Calculated properties

- Sr-Zn-Ga compound Sr<sub>4</sub>Zn<sub>3</sub>Ga (space group Pmm2): DFT-PBEsol formation energy -0.22 eV/atom
- Au-Zn compound Au<sub>4</sub>Zn (space group I4/mmm): DFT (r2SCAN) formation energy -0.10 eV/atom
- Ca2YO3 (space group P-3m1): RPA@r2SCAN formation energy -3.11 eV/atom
- Ga<sub>8</sub>N<sub>4</sub>P<sub>2</sub>SbAs (space group Cm): PET-OMat-S (machine-learned potential) formation energy -0.09 eV/atom
- HfNb<sub>2</sub>Si<sub>2</sub>C<sub>5</sub> (space group P3m1): DFT (r2SCAN) formation energy -0.09 eV/atom
- Zr-Nb-Zn compound ZrNbZn<sub>6</sub> (space group Cmmm), Cmmm order: hybrid DFT (HSE06) (remark: doubtful: it includes the strain energy of another functional's geometry) formation energy -0.21 eV/atom
- Ti2ZrSe4Te2 (space group P-3m1): rev-vdW-DF2 formation energy -1.08 eV/atom
- KLiSe (potassium lithium selenide) (space group P4/nmm): hybrid DFT (HSE06) (remark: doubtful: it includes the strain energy of another functional's geometry) formation energy -1.34 eV/atom
- Nb3C2N (space group Immm): OFR2 formation energy -0.89 eV/atom
- SrZrBiSbO<sub>8</sub> (space group Cm): SevenNet-0 (machine-learned potential) formation energy -1.97 eV/atom
- Pt-Ni-In compound PtNi<sub>2</sub>In (space group I-4m2): DFT (r2SCAN) formation energy -0.20 eV/atom
- Au-Zn-Sn compound Au<sub>12</sub>Zn<sub>3</sub>Sn (space group P4/mmm): DFT (LDA) (remark: doubtful: it includes the strain energy of another functional's geometry) formation energy -0.09 eV/atom
- copper germanium telluride (Cu<sub>2</sub>GeTe<sub>3</sub>) (space group Cm), Cm order: hybrid DFT (HSE06) (remark: doubtful: it includes the strain energy of another functional's geometry) formation energy -0.12 eV/atom [lab value: Cu2GeTe3 (phase not stated): formation enthalpy = -92 kJ/mol (298 K, EMF)]
- CsCdCO3F (space group P-6m2): DFT-PBEsol formation energy -1.73 eV/atom
- Y-Pd-Cu-Al compound YPd<sub>4</sub>Cu<sub>2</sub>Al (space group R-3m): PET-OMAD-S (machine-learned potential) formation energy -0.61 eV/atom
- W-Ag-Zn compound WAg<sub>5</sub>Zn<sub>4</sub> (space group P4/mmm): hybrid DFT (HSE06) formation energy 0.15 eV/atom
- Sn<sub>6</sub>Ge<sub>3</sub>Si<sub>5</sub> (space group R3m): DFT (r2SCAN) formation energy 0.14 eV/atom
- KSbSeTe (space group R3m): DFT (LDA) (remark: doubtful: it includes the strain energy of another functional's geometry) formation energy -0.60 eV/atom
- Li<sub>2</sub>SnGeSe<sub>4</sub> (space group I-42m): mBEEF (remark: doubtful: it relaxed to a cell whose proportions differ from the given one's by over 8%) formation energy -0.71 eV/atom
- cobalt metagermanate (CoGeO<sub>3</sub>) (space group R32): r2SCAN+rVV10 formation energy -1.56 eV/atom
- Ag2AlBSe4 (space group I-4): DFT (r2SCAN) formation energy -0.43 eV/atom
- GdCdGa (space group P63/mmc): DFT (r2SCAN) formation energy -0.52 eV/atom
- Al<sub>7</sub>P<sub>6</sub>Sb (space group R3m): PET-OMat-S (machine-learned potential) formation energy -0.52 eV/atom
- Sc2Fe2Ge3 (space group Cmcm): PET-OMat-S (machine-learned potential) formation energy -0.50 eV/atom
- Mg<sub>3</sub>As<sub>2</sub>O<sub>8</sub> (space group Cmce): DFT (r2SCAN) formation energy -2.27 eV/atom [lab value: Mg3As2O8 (phase not stated): formation enthalpy = -3091.3 kJ/mol (298 K)]
- Cs<sub>2</sub>InBr<sub>5</sub> (cesium indium bromide) (space group P4/mmm): PET-OMat-S (machine-learned potential) formation energy -1.51 eV/atom
- Hf6ZnAl5 (space group Cmmm): BEEF-vdW (remark: doubtful: it includes the strain energy of another functional's geometry) formation energy -0.31 eV/atom
- C<sub>5</sub>H<sub>3</sub>At<sub>2</sub>N (space group Fmm2): rVV10 formation energy 0.07 eV/atom
- Hg<sub>2</sub>Sn<sub>2</sub>AsSb<sub>3</sub> (space group C2): DFT (r2SCAN) formation energy 0.00 eV/atom
- HfPd5Al4 (space group P4/mmm): r2SCAN+SOC formation energy -0.84 eV/atom
- MnNi2Al4 (space group R-3m): DFT (LDA) (remark: doubtful: it includes the strain energy of another functional's geometry) formation energy -0.50 eV/atom
- ZrTaW<sub>2</sub>C<sub>4</sub> (zirconium tantalum tungsten carbide) (space group C2/m): DFT (LDA) (remark: doubtful: it includes the strain energy of another functional's geometry) formation energy -0.40 eV/atom